Relaxed structures from a DFT study of an O vacancy near the interface of orthorhombic HfO2(100) on amorphous Al2O3

They can include metastable forms and reference structures, such as a clean host or a free molecule. Learned potentials proposed many of the starting structures, and made any amorphous part.

A periodic cell (Al108Hf100O361), relaxed in HSE06:
569
Lattice="11.312 11.2991 0 -11.2096 11.2991 0 0 0 24.4026" pbc="T T T"
O -4.117 15.248 0.037
O 7.138 15.249 0.043
O -7.653 8.151 0.112
O 3.607 8.152 0.112
O -3.779 8.673 0.116
O 7.486 8.669 0.114
O -6.772 10.738 0.091
O 4.488 10.735 0.094
O -5.027 12.889 0.09
O 6.228 12.89 0.097
O 1.38 3.399 0.159
O -2.672 6.096 0.163
O 1.429 14.702 0.155
O -6.53 15.772 0.234
O 4.726 15.772 0.24
O -2.62 17.393 0.162
O -1.216 10.048 0.37
O 10.044 10.049 0.374
O -0.171 6.461 0.528
O -9.446 10.958 0.527
O 1.816 10.956 0.536
O -2.246 13.482 0.502
O 9.002 13.481 0.497
O -0.122 17.759 0.529
Hf -4.861 11.062 0.936
Hf 6.392 11.067 0.947
Hf -2.434 4.238 1.137
Hf 4.134 6.366 1.051
Hf -9.309 12.958 1.12
Hf 1.948 12.962 1.115
Hf -2.377 15.535 1.137
Hf 4.183 17.667 1.054
Hf -0.203 8.329 1.215
Hf -0.151 19.627 1.215
Hf 1.066 5.064 1.413
Hf 1.117 16.364 1.414
Hf -3.736 7.194 1.501
Hf -8.016 9.697 1.458
Hf 3.245 9.693 1.459
Hf -1.365 11.919 1.545
Hf 9.89 11.921 1.548
Hf -5.687 14.327 1.458
Hf 5.564 14.324 1.466
Hf -3.684 18.491 1.499
O -7.445 13.104 1.817
O 3.806 13.094 1.825
O -3.115 10.906 1.968
O 8.142 10.907 1.97
O -0.662 4.033 2.078
O 1.54 8.556 2.073
O -0.607 15.329 2.084
O 1.59 19.86 2.072
O -5.356 6.159 2.227
O 5.908 6.151 2.224
O -1.833 7.901 2.408
O -1.783 19.204 2.407
O 0.431 1.149 2.484
O 2.803 5.627 2.516
O -6.172 10.18 2.455
O 5.081 10.179 2.464
O 0.484 12.448 2.477
O -3.909 14.701 2.548
O 2.851 16.931 2.518
O 7.341 14.702 2.551
O -7.403 7.968 2.717
O 3.861 7.961 2.713
O -5.161 12.506 2.681
O 6.086 12.504 2.692
O 1.631 3.386 2.765
O -2.921 5.645 2.78
O -0.709 10.224 2.831
O 1.684 14.685 2.763
O -2.868 16.946 2.779
O -0.662 21.534 2.84
O 0.403 6.36 3.121
O -4.168 8.511 3.113
O 7.09 8.51 3.111
O -8.601 10.884 3.133
O 0.453 17.661 3.12
O 2.655 10.862 3.162
O -1.823 13.046 3.227
O 9.426 13.058 3.219
O -6.325 15.223 3.226
O 4.927 15.228 3.228
Hf -2.477 9.621 3.687
Hf 8.78 9.619 3.686
Hf -6.869 11.932 3.705
Hf 4.372 11.927 3.729
Hf -0.148 2.882 3.762
Hf -4.684 5.105 3.845
Hf 2.124 7.392 3.769
Hf -0.087 14.174 3.767
Hf -4.629 16.403 3.845
Hf 2.17 18.698 3.772
Hf 3.069 4.066 4.105
Hf -1.407 6.338 4.069
Hf -5.942 8.614 4.081
Hf 5.316 8.611 4.082
Hf 0.819 10.833 4.084
Hf -10.447 10.851 4.095
Hf -3.67 13.125 4.065
Hf 7.581 13.124 4.067
Hf 3.112 15.373 4.109
Hf -1.354 17.633 4.069
O -3.565 11.061 4.624
O 7.697 11.058 4.627
O -8.034 13.305 4.626
O 3.215 13.311 4.63
O -1.286 4.311 4.668
O -5.824 6.577 4.699
O 5.438 6.577 4.696
O 0.971 8.822 4.653
O -1.239 15.605 4.663
O 1.005 20.114 4.651
O 0.158 1.289 5.115
O 2.417 5.812 5.115
O -2.072 8.078 5.071
O -6.579 10.361 5.104
O 4.656 10.355 5.118
O 0.271 12.554 5.113
O 2.463 17.115 5.121
O -2.022 19.378 5.073
O -4.287 14.824 5.171
O 6.965 14.825 5.173
O -5.424 12.594 5.345
O 5.831 12.587 5.35
O 1.31 3.538 5.382
O -3.195 5.805 5.358
O -7.711 8.091 5.357
O 3.546 8.092 5.353
O -0.947 10.332 5.389
O 10.335 10.332 5.408
O 1.35 14.835 5.379
O -3.144 17.106 5.358
O -0.178 6.559 5.812
O -4.669 8.824 5.808
O 6.588 8.826 5.804
O -9.18 11.05 5.836
O -2.385 13.321 5.818
O 8.85 13.321 5.826
O -6.885 15.583 5.842
O 4.371 15.582 5.844
O -0.136 17.846 5.818
Hf -2.549 4.067 6.391
Hf 4.211 6.345 6.387
Hf -0.288 8.615 6.375
Hf -4.775 10.858 6.368
Hf 6.486 10.856 6.375
Hf -9.264 13.082 6.383
Hf 2.009 13.06 6.377
Hf -2.494 15.366 6.389
Hf 4.264 17.639 6.389
Hf -0.244 19.895 6.378
Hf 0.96 5.125 6.71
Hf -3.522 7.39 6.7
Hf -8.01 9.656 6.729
Hf 3.232 9.688 6.698
Hf -1.261 11.902 6.709
Hf 9.993 11.91 6.71
Hf -5.735 14.158 6.73
Hf 5.526 14.159 6.731
Hf 1.015 16.415 6.717
Hf -3.475 18.689 6.7
O 6.053 6.234 7.25
O -0.726 3.965 7.296
O -5.206 6.231 7.251
O 1.535 8.562 7.282
O -2.976 10.775 7.3
O 8.285 10.773 7.301
O -7.442 12.999 7.292
O 3.827 12.989 7.282
O -0.676 15.264 7.298
O 1.58 19.844 7.29
O 0.467 1.115 7.718
O 2.733 5.648 7.693
O -1.756 7.928 7.741
O 0.521 12.411 7.71
O -3.962 14.699 7.746
O 7.297 14.701 7.75
O 2.787 16.945 7.7
O -1.709 19.225 7.744
O -6.215 10.166 7.777
O 5.033 10.169 7.766
O 1.613 3.374 8.025
O -2.838 5.646 7.961
O -7.368 7.918 7.972
O 3.89 7.922 7.967
O -0.648 10.16 7.996
O -5.082 12.439 8.005
O 6.183 12.437 8.008
O 1.659 14.682 8.039
O -2.788 16.945 7.961
O -0.591 21.457 8
O 0.396 6.264 8.443
O 7.16 8.481 8.445
O 2.688 10.772 8.45
O 0.446 17.561 8.448
O -4.099 8.473 8.45
O -8.562 10.754 8.494
O -1.828 13.045 8.473
O 9.431 13.05 8.476
O -6.311 15.257 8.48
O 4.949 15.254 8.481
Hf -0.188 2.847 9.019
Hf -4.654 5.13 8.988
Hf 2.127 7.356 8.975
Hf -2.435 9.67 9.047
Hf 8.83 9.671 9.048
Hf -6.83 11.87 9.021
Hf 4.432 11.871 9.014
Hf -0.137 14.147 9.019
Hf -4.603 16.429 8.987
Hf 2.173 18.652 8.981
Hf 3.095 3.992 9.347
Hf -1.409 6.361 9.331
Hf -10.428 10.765 9.284
Hf 0.831 10.769 9.273
Hf -1.359 17.658 9.334
Hf -5.888 8.537 9.384
Hf 5.369 8.537 9.375
Hf -3.629 13.133 9.4
Hf 7.631 13.134 9.405
Hf 3.145 15.294 9.351
O -5.909 6.496 9.816
O 5.353 6.497 9.813
O 0.943 8.764 9.899
O 3.24 13.25 9.912
O -8.02 13.251 9.918
O 0.992 20.059 9.909
O -1.227 4.336 9.981
O -3.569 11.11 9.957
O 7.695 11.11 9.958
O -1.177 15.634 9.982
O 2.442 5.721 10.218
O 2.49 17.02 10.226
O 0.197 1.193 10.28
O 0.25 12.492 10.275
O -4.225 14.872 10.334
O 7.034 14.873 10.338
O -1.995 8.089 10.391
O -1.945 19.388 10.392
O -3.229 5.855 10.514
O -6.532 10.301 10.484
O 4.727 10.3 10.472
O -3.179 17.154 10.514
O -7.745 8.033 10.632
O 3.514 8.033 10.627
O -0.985 10.386 10.592
O 10.276 10.385 10.598
O 1.307 3.465 10.69
O -5.49 12.631 10.68
O 5.77 12.629 10.679
O 1.36 14.762 10.699
O -4.524 8.852 10.999
O 6.732 8.851 10.997
O -2.361 13.318 11.149
O -0.19 6.587 11.169
O -9.163 10.883 11.176
O 2.104 10.882 11.157
O 8.9 13.319 11.151
O -6.874 15.526 11.208
O 4.387 15.527 11.211
O -0.143 17.884 11.174
Hf -9.337 12.859 11.491
Hf 1.925 12.857 11.488
Hf -2.667 4.14 11.624
Hf 4.085 6.26 11.597
Hf -0.244 8.711 11.616
Hf -2.616 15.439 11.624
Hf 4.136 17.559 11.602
Hf -0.194 20.008 11.623
Hf -4.768 10.814 11.674
Hf 6.492 10.812 11.671
Hf 0.797 5.03 11.876
Hf -3.418 7.383 11.937
Hf 0.849 16.329 11.88
Hf -3.37 18.682 11.936
Hf -7.882 9.51 12.089
Hf 3.378 9.51 12.084
Hf -1.237 11.907 12.141
Hf 10.024 11.907 12.144
Hf -5.889 14.029 12.184
Hf 5.373 14.028 12.183
O -5.378 6.787 12.329
O 5.882 6.785 12.328
O -0.856 4.091 12.634
O -0.807 15.389 12.636
O 2.36 5.898 12.706
O -2.865 10.632 12.668
O 8.393 10.631 12.668
O -7.808 13.261 12.725
O 3.453 13.26 12.722
O 2.412 17.197 12.711
O 1.494 8.5 12.757
O 1.544 19.799 12.762
O 0.4 1.625 12.9
O 0.452 12.923 12.897
O -4.12 14.679 12.938
O 7.141 14.681 12.939
O -2.957 5.682 13.069
O -1.616 8.056 13.092
O -0.198 10.306 13.076
O -2.908 16.981 13.069
O -1.567 19.354 13.095
O -0.15 21.605 13.082
O -6.067 9.778 13.157
O 5.19 9.78 13.152
O -5.113 12.222 13.174
O 6.149 12.222 13.172
O -7.457 7.687 13.395
O 3.804 7.687 13.391
O -3.896 8.213 13.813
O 7.362 8.215 13.811
O -1.863 1.939 13.889
Al -0.33 2.954 13.921
O 1.366 3.856 13.874
Al -5.653 7.758 13.869
Al 5.606 7.756 13.868
O -8.406 10.406 13.873
O 2.853 10.408 13.867
O -1.812 13.236 13.888
Al -0.279 14.251 13.921
O 1.416 15.154 13.875
Al 2.103 7.135 14.013
Al -2.616 9.473 14.044
Al 8.644 9.473 14.045
Al 2.155 18.435 14.018
O -6.803 15.069 14.109
O 4.458 15.068 14.11
Al 2.882 2.878 14.154
Al 1.186 9.88 14.162
Al 2.934 14.176 14.152
Al 1.238 21.179 14.165
Al -3.314 14.009 14.333
Al 7.947 14.01 14.334
O 0.316 6.341 14.426
O 0.367 17.639 14.429
Al -3.599 5.716 14.712
Al -1.118 7.327 14.7
Al -3.548 17.015 14.711
Al -1.067 18.626 14.704
O -5.349 6.053 14.778
O 5.911 6.054 14.778
Al -4.838 11.631 14.799
Al 6.424 11.631 14.798
Al -7.065 9.916 14.977
Al 4.195 9.918 14.972
Al 4.461 5.138 15.176
O -3.507 10.515 15.23
O 7.754 10.515 15.23
Al 4.513 16.436 15.177
O 2.751 5.792 15.327
O 1.576 8.394 15.259
O 2.803 17.09 15.331
O 1.626 19.693 15.263
O -3.191 4.12 15.392
Al 0.971 4.94 15.373
O -1.261 9.02 15.364
O -3.141 15.419 15.392
Al 1.022 16.237 15.374
O -1.211 20.319 15.368
O -6.018 8.49 15.462
O 5.24 8.491 15.459
O -4.247 13.109 15.469
O 7.015 13.108 15.468
O -8.879 13.402 15.53
O 2.381 13.399 15.527
O -0.488 3.844 15.562
O -10.494 10.943 15.606
O 0.766 10.943 15.603
O -0.438 15.141 15.563
O -2.365 6.573 15.705
O -2.315 17.872 15.706
O -6.214 11.286 15.775
O 5.046 11.286 15.772
O -8.041 9.915 16.497
O 3.219 9.916 16.493
Al -9.557 12.199 16.487
Al 1.703 12.198 16.485
Al -1.918 3.971 16.634
Al -0.29 9.928 16.556
Al -1.867 15.27 16.634
Al -0.239 21.227 16.558
O 4.425 4.862 16.929
Al 2.203 8.612 16.916
Al -3.087 10.266 16.924
Al 8.175 10.266 16.924
O 4.477 16.161 16.93
Al 2.254 19.912 16.92
Al -5.171 8.112 16.968
Al 6.088 8.113 16.965
O 1.157 5.219 17.195
Al -3.915 13.284 17.161
Al 7.347 13.284 17.16
O 1.207 16.517 17.196
O -2.217 2.316 17.257
O -3.437 8.594 17.292
O 7.823 8.595 17.292
O -2.167 13.615 17.258
O -4.638 6.433 17.408
O -1.489 10.856 17.419
O 9.772 10.857 17.42
Al 2.96 16.944 17.45
O -4.588 17.733 17.406
Al 2.909 5.645 17.451
Al -6.931 10.966 17.463
Al 4.329 10.966 17.46
Al -2.734 6.856 17.633
Al -2.684 18.156 17.633
O 0.466 1.382 17.73
O 3.086 7.363 17.741
O -3.946 11.595 17.729
O 7.314 11.594 17.729
O 0.516 12.679 17.729
O 3.137 18.662 17.743
O 0.718 9.145 17.783
O -8.422 11.951 17.833
O 2.838 11.951 17.832
O 0.769 20.445 17.786
O -5.935 9.387 17.894
O 5.323 9.388 17.892
O -4.792 14.505 17.897
O 6.469 14.505 17.892
Al -5.298 16.141 17.892
Al 5.964 16.14 17.893
O -2.297 5.062 17.965
O -2.248 16.361 17.965
O -0.977 7.143 18.23
Al -1.145 12.488 18.194
Al 10.117 12.489 18.194
O -0.926 18.442 18.23
Al 0.207 5.841 18.567
Al 0.259 17.141 18.567
O -6.178 11.577 18.995
O 5.082 11.576 18.995
Al -9.573 12.394 19.147
Al 1.688 12.394 19.146
O 3.092 5.338 19.273
Al 0.041 8.321 19.279
O 3.143 16.637 19.273
Al 0.091 19.621 19.28
Al -4.341 11.406 19.444
Al 6.919 11.406 19.444
O 1.207 6.986 19.462
O 1.258 18.286 19.462
Al -6.284 9.213 19.582
Al 4.976 9.215 19.581
O 1.659 2.847 19.721
O -3.313 6.788 19.708
Al 3.044 7.231 19.731
O 1.711 14.147 19.719
O -5.387 16.236 19.655
O 5.874 16.233 19.657
O -3.262 18.089 19.707
Al 3.095 18.529 19.732
O -1.119 2.11 19.752
O -0.457 4.733 19.762
O -6.294 7.472 19.846
O 4.966 7.474 19.846
O -8.059 9.184 19.814
O 3.201 9.185 19.814
O -1.067 13.41 19.751
O -0.406 16.033 19.761
Al -2.263 5.133 19.941
Al -2.212 16.433 19.94
O -10.736 11.153 19.953
O 0.525 11.152 19.951
O -2.479 11.476 20.001
O 8.78 11.476 20.004
O -1.475 8.877 20.122
O -1.424 20.177 20.123
Al 3.033 3.881 20.22
Al 3.085 15.18 20.22
O -3.183 3.696 20.302
Al -4.987 6.449 20.328
Al 6.274 6.452 20.326
O -4.861 9.979 20.34
O 6.398 9.98 20.341
O 6.815 12.925 20.349
O -6.787 14.13 20.3
O 4.474 14.13 20.304
O -3.132 14.995 20.3
Al 0.072 3.198 20.391
Al -6.785 12.38 20.427
Al 4.476 12.38 20.427
O -4.444 12.924 20.35
Al 0.124 14.497 20.39
Al -4.972 14.675 20.443
O -8.468 11.861 20.497
O 2.793 11.862 20.496
Al 6.288 14.674 20.451
Al -1.052 10.559 20.643
Al 10.208 10.561 20.645
Al -2.656 13.272 20.62
Al 8.603 13.272 20.621
Al -9.216 10.217 20.728
Al 2.044 10.218 20.728
O 0.816 8.919 20.957
O 0.867 20.219 20.957
Al -2.395 7.676 21.129
Al -2.344 18.977 21.129
O -1.983 5.978 21.558
O -1.932 17.278 21.557
O 3.02 7.159 21.787
O 3.071 18.457 21.787
O 2.503 4.287 21.915
O 2.554 15.587 21.915
O -3.55 8.693 22.03
O 7.711 8.698 22.03
O -6.229 11.607 21.95
O 5.032 11.608 21.951
O 0.205 2.755 22.1
O -4.877 6.244 22.064
Al -4.959 10.265 22.089
Al 6.302 10.266 22.091
O 0.256 14.054 22.097
O -4.822 17.546 22.063
O -5.03 14.818 22.26
O 6.234 14.813 22.267
O 0.464 6.334 22.435
Al 0.274 8.09 22.393
O -8.498 10.075 22.405
O 2.762 10.077 22.406
O -1.004 10.545 22.394
O 10.257 10.547 22.396
O -2.518 13.363 22.391
O 8.743 13.362 22.391
O 0.515 17.634 22.435
Al 0.324 19.39 22.393
O -5.99 8.871 22.538
O 5.271 8.872 22.539
Al 2.124 5.889 22.632
Al 2.174 17.188 22.633
Al -7.688 8.53 22.789
Al 3.572 8.531 22.788
Al 1.778 2.979 22.895
O -1.435 7.971 22.888
Al 1.829 14.278 22.892
O -1.385 19.27 22.887
Al -4.703 7.761 23.1
Al 6.559 7.764 23.1
Al -7.579 11.448 23.097
Al 3.683 11.448 23.099
Al -1.244 5.992 23.284
Al -1.193 17.291 23.283
Al -1.122 2.471 23.405
Al -2.45 9.558 23.387
Al 8.809 9.56 23.391
O -3.861 10.843 23.381
O 7.396 10.844 23.387
O -8.489 12.907 23.393
O 2.771 12.906 23.393
Al -3.977 13.791 23.352
Al -1.069 13.77 23.405
Al 7.29 13.788 23.365
Al -5.185 16.272 23.388
Al 6.072 16.269 23.392
O -1.261 4.22 23.773
O 0.817 8.911 23.819
Al 0.262 10.651 23.791
O -1.207 15.519 23.772
O 0.866 20.21 23.82
Al 0.311 21.952 23.794
O -0.15 1.108 24.216
O -0.092 12.404 24.209
O -5.371 6.665 24.318
O 5.89 6.667 24.316
O 2.424 5.82 24.357
O 2.474 17.121 24.358
